Sc2Pd4Sn3 (P-3m1) / r2SCAN meta-GGA / reflectance trough wavelength: 490 nm / minimum reflectance of the dip: 40 %
LaCo2Al (P63/mmc) / r2SCAN meta-GGA / reflectance trough wavelength: 440 nm / minimum reflectance of the dip: 44 %
Cu2SnTe3 (Imm2) / r²SCAN+rVV10 / reflectance trough wavelength: 700 nm / minimum reflectance of the dip: 30 %
ordered SrZn2Sn0.5Si1.5 (P-4m2) / r2SCAN meta-GGA / reflectance trough wavelength: 730 nm / minimum reflectance of the dip: 41 %
Au2 Ca1 Mg1 Zn2 (P-3m1) / r2SCAN meta-GGA / reflectance trough wavelength: 450 nm / minimum reflectance of the dip: 39 %
SrRhGa (P4/nmm) / r2SCAN meta-GGA / reflectance trough wavelength: 500 nm / minimum reflectance of the dip: 41 %
Ir2 Zn1 Zr3 (P4/mmm) / r2SCAN meta-GGA / reflectance trough wavelength: 410 nm / minimum reflectance of the dip: 40 %
Al1 Ni4 Sc1 (F-43m) / r2SCAN meta-GGA / reflectance trough wavelength: 410 nm / minimum reflectance of the dip: 46 %
Ag3 Se4 Ti1 (P-43m) / r²SCAN+rVV10 / reflectance trough wavelength: 440 nm / minimum reflectance of the dip: 24 %
LaCuAs (P63/mmc) / r2SCAN meta-GGA / reflectance trough wavelength: 420 nm / minimum reflectance of the dip: 34 %
Al1 Au2 Ge1 La1 (P4/nmm) / r2SCAN meta-GGA / reflectance trough wavelength: 600 nm / minimum reflectance of the dip: 47 %
Hf2TiRh3 (Immm) / r2SCAN meta-GGA / reflectance trough wavelength: 400 nm / minimum reflectance of the dip: 47 %
Ga1 Hf1 Pd1 Pt1 (F-43m) / r2SCAN meta-GGA / reflectance trough wavelength: 580 nm / minimum reflectance of the dip: 37 %
Ag1 La3 Mg2 (Cmmm) / r2SCAN meta-GGA / reflectance trough wavelength: 570 nm / minimum reflectance of the dip: 55 %
Fe2 Mn1 N1 Ni1 (P4/mmm) / r2SCAN meta-GGA / reflectance trough wavelength: 660 nm / minimum reflectance of the dip: 45 %
Fe1 Ir1 Ni1 W1 (I-4m2) / r2SCAN meta-GGA / reflectance trough wavelength: 430 nm / minimum reflectance of the dip: 56 %